First-principles data

TaFe2Pt (P4/mmm) by LDA → net magnetic moment μ 0.64 μB per atom
LaRuIrAsSi (P4mm), 1 + 1 superlattice by HSE12s+SOC → D(E) averaged from about 0.4 eV below to about 0.4 eV above EF 0.333 states/eV per atom